DFT results

Q: What does ωB97M-V give for the gas-phase reaction TiCl3(StBu) → TiCl3(SH) + Me2C=CH2?
A: The size of the imaginary frequency along the reaction coordinate at the transition state is 114 1/cm, the transition-state C-H bond length (bond being broken) is 1.157 Å, the transition-state S-C bond length (bond being broken) is 3.394 Å and the forming S-H bond length in the transition state is 2.325 Å.

Task: estimate the PBE0-D3(BJ) result for the gas-phase reaction In(OtBu)3 + H2S → In(OtBu)2(SH) + tBuOH.
Answer: size of the imaginary frequency along the reaction coordinate at the transition state 168 1/cm, transition-state S-H bond length (bond being broken) 1.433 Å, transition-state In-O bond length (bond being broken) 2.064 Å, forming O-H bond length in the transition state 1.605 Å and forming In-S bond length in the transition state 2.697 Å

Task: estimate the PBE0-D3(BJ) result for the gas-phase reaction AlH(CH3)Cl → Al(CH3) + HCl.
Answer: imaginary-mode wavenumber at the first-order saddle point, sign dropped 790 1/cm, breaking Al-Cl bond distance at the TS 2.62 Å, breaking Al-H bond distance at the TS 1.752 Å and Cl-H bond length in the transition state (forming bond) 1.569 Å

Task: estimate the PBE0-D3(BJ) result for the gas-phase reaction SnCl3(OtBu) → SnCl3(OH) + Me2C=CH2.
Answer: size of the imaginary frequency along the reaction coordinate at the transition state 1139 1/cm, transition-state C-H bond length (bond being broken) 1.231 Å, transition-state O-C bond length (bond being broken) 2.244 Å and forming O-H bond length in the transition state 1.443 Å

Task: estimate the PBE0-D3(BJ) result for the gas-phase reaction AlMe2(NHiPr) → AlHMe2 + HN=CMe2.
Answer: size of the imaginary frequency along the reaction coordinate at the transition state 471 1/cm, transition-state C-H bond length (bond being broken) 1.838 Å, transition-state Al-N bond length (bond being broken) 1.981 Å and forming Al-H bond length in the transition state 1.689 Å

Q: What does PBE0-D3(BJ) give for the gas-phase reaction Al(iBu)3 → AlH(iBu)2 + Me2C=CH2?
A: The size of the imaginary frequency along the reaction coordinate at the transition state is 594 1/cm, the transition-state C-H bond length (bond being broken) is 1.758 Å, the transition-state Al-C bond length (bond being broken) is 2.116 Å and the forming Al-H bond length in the transition state is 1.667 Å.

Task: estimate the PBE0-D3(BJ) result for the gas-phase reaction GaH2(NiPr2) → GaH + HNiPr2.
Answer: size of the imaginary frequency along the reaction coordinate at the transition state 1362 1/cm, transition-state Ga-H bond length (bond being broken) 1.630 Å, transition-state Ga-N bond length (bond being broken) 2.009 Å and forming N-H bond length in the transition state 1.555 Å

Task: estimate the PBE0-D3(BJ) result for the gas-phase reaction SiI3N(C(CH3)(NCH3))(CH3) → CH3NC(CH3)NCH2 + SiHI3.
Answer: imaginary-mode wavenumber at the first-order saddle point, sign dropped 522 1/cm, breaking C-H bond distance at the TS 1.677 Å, breaking Si-N bond distance at the TS 2.965 Å and Si-H bond length in the transition state (forming bond) 1.538 Å

Q: What does PBE0-D3(BJ) give for the gas-phase reaction Ti(nBu)Cl3 → TiHCl3 + C4H8 (C4H8: 1-butene)?
A: The size of the imaginary frequency along the reaction coordinate at the transition state is 95 1/cm, the transition-state C-H bond length (bond being broken) is 1.977 Å, the transition-state Ti-C bond length (bond being broken) is 2.479 Å and the forming Ti-H bond length in the transition state is 1.664 Å.

Task: estimate the PBE0-D3(BJ) result for the gas-phase reaction W(O)HF3 → WOF2 + HF.
Answer: size of the imaginary frequency along the reaction coordinate at the transition state 615 1/cm, transition-state W-H bond length (bond being broken) 1.913 Å, transition-state W-F bond length (bond being broken) 2.179 Å and forming F-H bond length in the transition state 1.076 Å

Task: estimate the PBE0-D3(BJ) result for the gas-phase reaction SiI4 + H2O → SiI3(OH) + HI.
Answer: size of the imaginary frequency along the reaction coordinate at the transition state 132 1/cm, transition-state O-H bond length (bond being broken) 1.049 Å, transition-state Si-I bond length (bond being broken) 3.088 Å, forming I-H bond length in the transition state 2.106 Å and forming Si-O bond length in the transition state 1.782 Å

Q: What does PBE0-D3(BJ) give for the gas-phase reaction CH3C(CH2)OH → CH3CCH + H2O?
A: The imaginary-mode wavenumber at the first-order saddle point, sign dropped is 1343 1/cm, the breaking C-H bond distance at the TS is 1.554 Å, the breaking C-O bond distance at the TS is 1.703 Å and the O-H bond length in the transition state (forming bond) is 1.122 Å.

Task: estimate the PBE0-D3(BJ) result for the gas-phase reaction As(NiPr2)3 → As(NHiPr)(NiPr2)2 + propene.
Answer: size of the imaginary frequency along the reaction coordinate at the transition state 956 1/cm, transition-state C-H bond length (bond being broken) 1.699 Å, transition-state N-C bond length (bond being broken) 1.573 Å and forming N-H bond length in the transition state 1.133 Å

Q: What does PBE0-D3(BJ) give for the gas-phase reaction MgH2 + H2O → MgH(OH) + H2?
A: The size of the imaginary frequency along the reaction coordinate at the transition state is 1075 1/cm, the transition-state O-H bond length (bond being broken) is 1.199 Å, the transition-state Mg-H bond length (bond being broken) is 1.905 Å, the r$_{TS}$(H-H, forming) is 1.074 Å and the forming Mg-O bond length in the transition state is 1.940 Å.

Task: estimate the ωB97M-V result for the gas-phase reaction InH2(iPr) → InH + C3H8 (remark: a structure keeps a stray imaginary mode).
Answer: size of the imaginary frequency along the reaction coordinate at the transition state 1254 1/cm, transition-state In-H bond length (bond being broken) 1.669 Å, transition-state In-C bond length (bond being broken) 2.521 Å and forming C-H bond length in the transition state 1.872 Å

Q: What does PBE0-D3(BJ) give for the gas-phase reaction Sc(OiPr)3 → Sc(OH)(OiPr)2 + propene?
A: The size of the imaginary frequency along the reaction coordinate at the transition state is 1977 1/cm, the transition-state C-H bond length (bond being broken) is 1.412 Å, the transition-state O-C bond length (bond being broken) is 1.859 Å and the forming O-H bond length in the transition state is 1.236 Å.